First-principles data

Calculations on antiperovskite Ca3SnO with DFT-HSE06 yield a calculated bandgap of 0.38 eV.
With DFT-r2SCAN, we obtain for SrPt3In2 (P6/mmm, #191) a calculated bandgap of 0.00 eV.